r2SCAN meta-GGA predicts that the (112̄0) facet of rhombohedral Pb₃Sn₂Se₂Te₃ (space group R3m, No. 160) (6.6 Å thin film) has a surface energy per unit area of 0.4 J m-2.
DFT-LDA gives the (110) surface of MgHfIr2 (space group P4/mmm) (9.1 Å film) (remark: doubtful: it includes the strain energy of another functional's geometry) a surface energy per unit area of 2.5 J m-2.
HSE06 hybrid DFT predicts that the (100) facet of tetragonal CaPtGeSi₂ (space group I4mm, No. 107) (12.8 Å thin film) (remark: doubtful: it includes the strain energy of another functional's geometry) has a surface energy per unit area of 0.9 J m-2.
HSE06 hybrid DFT gives the (110) facet of tetragonal Pt₃Ag₂ (space group I4/mmm, No. 139) (5.9 Å thin film) (remark: doubtful: it includes the strain energy of another functional's geometry) a surface energy per unit area of 1.5 J m-2.
r2SCAN meta-GGA gives the (112̄0) facet of hexagonal YNbN₂ (space group P6₃/mmc, No. 194) (7.9 Å thin film) a surface energy per unit area of 2.5 J m-2.
r2SCAN+D3(BJ) predicts that the (001) facet of monoclinic La₂Rh₂Zn (space group C2/c, No. 15) (3.8 Å thin film) has a surface energy per unit area of 1.4 J m-2.
MACE-MPA-0 (machine-learned potential) predicts that the (001) facet of orthorhombic LiLaGe₂ (space group Pnma, No. 62) (21.5 Å thin film) has a surface energy per unit area of 0.9 J m-2.
HSE06 hybrid DFT gives the (110) surface of MoIr3Al2 (space group P4/mmm) (4.1 Å film) (remark: doubtful: it includes the strain energy of another functional's geometry) a surface energy per unit area of 2.8 J m-2.
HISS gives the (101) facet of tetragonal Fe₂Ge (space group I4/mmm, No. 139) (11.3 Å thin film) (remark: doubtful: it includes the strain energy of another functional's geometry) a surface energy per unit area of 1.0 J m-2.
SOGGA gives the (010) facet of monoclinic La₃Pd₂Sn₄ (space group C2/m, No. 12) (7.0 Å thin film) (remark: doubtful: it includes the strain energy of another functional's geometry) a surface energy per unit area of 1.2 J m-2.
DFT (PBEsol) predicts that the (001) facet of orthorhombic TaNiGe (space group Pnma, No. 62) (14.2 Å thin film) has a surface energy per unit area of 2.7 J m-2.
DFT-LDA gives the (010) facet of orthorhombic TaAu₅ (space group Amm2, No. 38) (8.4 Å thin film) (remark: doubtful: it includes the strain energy of another functional's geometry) a surface energy per unit area of 2.0 J m-2.
PET-OMat-S (machine-learned potential) gives the (100) facet of tetragonal In₂GaAlTe₄ (space group I4̄2m, No. 121) (8.3 Å thin film) a surface energy per unit area of 0.1 J m-2.
HSE06 hybrid DFT gives the (101) facet of tetragonal Zr₂TiZn₃ (space group P4/mmm, No. 123) (12.2 Å thin film) (remark: doubtful: it includes the strain energy of another functional's geometry) a surface energy per unit area of 2.0 J m-2.
HISS predicts that the (100) facet of tetragonal MnCo₅Ga₂ (space group I4/mmm, No. 139) (8.0 Å thin film) (remark: doubtful: it includes the strain energy of another functional's geometry) has a surface energy per unit area of 1.2 J m-2.
PET-OMat-S (machine-learned potential) gives the (0001) facet of trigonal SnTe₂ (tin ditelluride) (space group P3̄m1, No. 164) (17.1 Å thin film) a surface energy per unit area of 0.1 J m-2.
DFT (PBEsol) predicts that the (110) facet of tetragonal NbIr₈ (space group I4/mmm, No. 139) (5.8 Å thin film) has a surface energy per unit area of 3.2 J m-2.
PET-OMat-S (machine-learned potential) gives the (112̄0) facet of rhombohedral SrPtAl₂ (space group R3̄m, No. 166) (4.3 Å thin film) a surface energy per unit area of 0.9 J m-2.
OFR2 predicts that the (101̄0) facet of hexagonal Y₃Pt₂AuZn₃ (space group P6̄2m, No. 189) (18.9 Å thin film) (remark: doubtful: it includes the strain energy of another functional's geometry) has a surface energy per unit area of 1.6 J m-2.
PET-OMAD-S (machine-learned potential) gives the (100) surface of Ca2PdH4 (space group I4/mmm) (8.8 Å film) a surface energy per unit area of 1.0 J m-2.
r2SCAN+SOC predicts that the (001) facet of monoclinic Ta₃Nb₈ (space group C2/m, No. 12) (6.2 Å thin film) (remark: doubtful: it includes the strain energy of another functional's geometry) has a surface energy per unit area of 2.7 J m-2.
HSEsol predicts that the (11-20) surface of NiAg2Cu4 (space group R3m) (6.6 Å film) (remark: doubtful: it includes the strain energy of another functional's geometry) has a surface energy per unit area of 1.1 J m-2.
MS1 predicts that the (010) facet of orthorhombic ScAsTe (space group Pnma, No. 62) (9.7 Å thin film) (remark: doubtful: it includes the strain energy of another functional's geometry) has a surface energy per unit area of 1.0 J m-2.
DFT (PBEsol) gives the (110) facet of orthorhombic AlVO₄ (aluminum orthovanadate) (space group Cmcm, No. 63) (13.6 Å thin film) a surface energy per unit area of 1.4 J m-2.